DFT results

GGA-PBEsol run on orthorhombic BeSiN2 (Pna21), (010) surface, 11.5 Å film finished: E_vac − E_VBM = 6.39 eV